DFT-r2SCAN predicts that SrAl₂(P₂O₇)₂ in P-1 has an rms vibrational amplitude of P in the a direction at 298 K of 0.061 Å, a root-mean-square displacement of phosphorus atoms along b at 298 K of 0.061 Å, a √⟨u_c²⟩ of P at 298 K of 0.064 Å, an rms vibrational amplitude of O in the a direction at 298 K of 0.084 Å, a root-mean-square displacement of oxygen atoms along b at 298 K of 0.084 Å and a √⟨u_c²⟩ of O at 298 K of 0.083 Å.

r²SCAN + spin-orbit coupling predicts that electron carriers in Ge₂As₂Te₅ in P-3m1 (remark: The undoped crystal's own electrons and holes change the coefficient by 10 μV/K or more up to 10¹⁸ per cm³ at 300 K, up to 10¹⁹ at 600 K and up to 10²⁰ at 900 K, and the second set's often at heavier doping and lower temperature too. Those values, of which some even have their sign reversed, hang on the gap, and on giving electrons and holes the same relaxation time. r2SCAN usually makes a gap too narrow. HSE06 gives these bands a gap of 0.37 eV) has a thermoelectric power (TEP) at 900 K with doping of 1e+18 per cubic centimetre of -5 μV/K, a thermoelectric power (TEP) at 900 K with doping of 1e+19 per cubic centimetre of -32 μV/K, a thermoelectric power (TEP) at 900 K with doping of 1e+20 per cubic centimetre of -186 μV/K and a thermoelectric power (TEP) at 900 K with doping of 1e+21 per cubic centimetre of -135 μV/K.

DFT-HSE06 gives ordered Sb₂Se₂.₂₅S₀.₇₅ in P-1 a thermopower of the undoped material at 900 K assuming DOS-proportional scattering of -774 μV/K.

DFT-r2SCAN predicts that Hf₃GeO₈ in I-42m has a specific isochoric heat capacity c_v at T = 298 K of 0.299 J g⁻¹ K⁻¹.

HSE06 + spin-orbit coupling gives SrMg₂Sb₂ in P-3m1 an intrinsic carrier density at 600 K of 2.5e+14 cm⁻³ and an intrinsic carrier density at 900 K of 3e+16 cm⁻³.

r²SCAN+U gives Y₂CoPdO₆ in P2₁/c a max. phonon frequency of 630 1/cm, a highest long-wavelength LO phonon frequency ω_LO of 621 1/cm, an average phonon frequency ⟨ω⟩ of 336 1/cm, a Debye temp. (from avg. phonon frequency) of 645 K, a largest gap in the phonon spectrum of 0 1/cm and an E_ZPE of 62.6 meV atom⁻¹.

DFT-r2SCAN gives Ti₂ON in P4/mmm a scattering efficiency of the strongest Raman-active phonon of 0 ×10⁻⁹ per cm per sr and a total Raman scattering efficiency S of 0 ×10⁻⁹ per cm per sr.

DFT-r2SCAN predicts that TiTaC₂ in P4/mmm has a total e–ph coupling constant of 0.52, a proportion of the total e-ph coupling strength λ carried by the three lowest-lying branches of 39 %, a T_c of 2.8 K, an anisotropic T_c of 3.3 K, a superconducting transition temperature from the McMillan formula of 3.4 K and an Allen–Dynes T_c of 3.5 K.